First-principles data

We ran ωB97M-V/SMD//B3LYP-D4 with no outer waters and a literature proton hydration energy on the aqueous deprotonation reaction [Co(C2H7O7P2)(H2O)4]⁺ → [Co(C2H6O7P2)(H2O)4] + H⁺ (ligand, in any protonation state: 1-hydroxyethane-1,1-diphosphonate) (remark: this method missed its lab check; the method's mean absolute error on like measurements is 4.1 log units) and found that its pKa value at 25 °C is -3.4 and its standard Gibbs free energy of reaction at 25 °C is -19.4 kJ/mol.
We ran ωB97M-V/SMD//B3LYP-D4 with no outer waters and a literature proton hydration energy on the aqueous-phase deprotonation reaction [Mn(C3H4N2)(H2O)5]²⁺ → [Mn(C3H4N2)(OH)(H2O)4]⁺ + H⁺ (ligand, in any protonation state: imidazole) (remark: this method missed its lab check; the method's mean absolute error on like measurements is 4.1 log units) and found that its pKa value at 25 °C is 10.6 and its standard Gibbs free energy of reaction at 25 °C is 60.6 kJ/mol.
When the aqueous-phase deprotonation reaction [In(H2PO4)(H2O)5]²⁺ → [In(HPO4)(H2O)5]⁺ + H⁺ (ligand, in any protonation state: phosphate) is calculated with r2SCAN-D4/SMD//B3LYP-D4 with no outer waters and a literature proton hydration energy (remark: the same calculation in ωB97M-V/SMD missed its lab check; the method's mean absolute error on like measurements is 4.0 log units), the pKa value at 25 °C is -0.2.
When the loss of H⁺ and H2O from [Pb(OH)(H2O)4]⁺ to give [Pb(OH)2(H2O)2] in water is calculated with ωB97M-V/SMD//B3LYP-D4 with 12 explicit outer waters (remark: this method missed its lab check; the method's mean absolute error on like measurements is 1.6 log units), the pKa value at 25 °C is 9.6 and the standard Gibbs free energy of reaction at 25 °C is 54.6 kJ/mol.
When the aqueous-phase deprotonation reaction [Cd(C2H3N3)(H2O)5]²⁺ → [Cd(C2H2N3)(H2O)5]⁺ + H⁺ (ligand, in any protonation state: 1,2,4-triazole) is calculated with LC-ωPBE-D3(BJ)/SMD//B3LYP-D4 with no outer waters and a literature proton hydration energy (remark: the same calculation in ωB97M-V/SMD missed its lab check; the method's mean absolute error on like measurements is 4.1 log units), the pKa value at 25 °C is 9.3.
We ran LC-ωPBE-D3(BJ)/SMD//B3LYP-D4 with no outer waters and a literature proton hydration energy on the aqueous-phase deprotonation reaction [Ni(C2H3N3)(H2O)5]²⁺ → [Ni(C2H2N3)(H2O)5]⁺ + H⁺ (ligand, in any protonation state: 1,2,4-triazole) (remark: the same calculation in ωB97M-V/SMD missed its lab check; the method's mean absolute error on like measurements is 4.1 log units) and found that its pKa value at 25 °C is 7.5.
When the aqueous-phase deprotonation reaction [Rh(OH)(H2O)5]²⁺ → [Rh(OH)2(H2O)4]⁺ + H⁺ is calculated with ωB97M-V/SMD//B3LYP-D4 with 12 explicit outer waters plus a DLPNO-CCSD(T) correction found without them (remark: the same calculation in ωB97M-V/SMD missed its lab check; the method's mean absolute error on like measurements is 1.9 log units), the pKa value at 25 °C is 4.2.
When the aqueous-phase reaction C3H6O3 = C3H5O3⁻ + H⁺ (ligand, in any protonation state: L-lactate) is calculated with ωB97M-V/SMD//B3LYP-D4 with 12 explicit outer waters plus a DLPNO-CCSD(T) correction found without them (remark: the method's mean absolute error on like measurements is 1.0 log units), the pKa value at 25 °C is 3.0.
We ran ωB97M-V/SMD//B3LYP-D4 with 12 explicit outer waters on the aqueous-phase reaction CH4S = CH3S⁻ + H⁺ (ligand, in any protonation state: methanethiolate) (remark: the method's mean absolute error on like measurements is 1.1 log units; a structure keeps a stray imaginary mode) and found that its pKa value at 25 °C is 9.6 and its standard Gibbs free energy of reaction at 25 °C is 54.9 kJ/mol.
When the reaction [MoO2(OH)2(H2O)](aq) ⇌ [MoO3(OH)]⁻(aq) + H2O + H⁺(aq) is calculated with PBE0-D3(BJ)/SMD//B3LYP-D4 with no outer waters and a literature proton hydration energy (remark: the same calculation in ωB97M-V/SMD missed its lab check; the method's mean absolute error on like measurements is 4.1 log units), the pKa value at 25 °C is -1.0.
We ran ωB97M-V/C-PCM//B3LYP-D4 with no outer waters and a literature proton hydration energy on the aqueous equilibrium [Ga(NO3)(H2O)5]²⁺ ⇌ [Ga(NO3)(OH)(H2O)4]⁺ + H⁺ (ligand, in any protonation state: nitrate) (remark: the same calculation in ωB97M-V/SMD missed its lab check) and found that its pKa value at 25 °C is -9.3.
When [MnCl2(H2O)4](aq) ⇌ [MnCl2(OH)(H2O)]⁻(aq) + 2 H2O + H⁺(aq) is calculated with PBE0-D3(BJ)/SMD//B3LYP-D4 with no outer waters and a literature proton hydration energy (remark: the same calculation in ωB97M-V/SMD missed its lab check; the method's mean absolute error on like measurements is 4.1 log units), the pKa value at 25 °C is 10.4.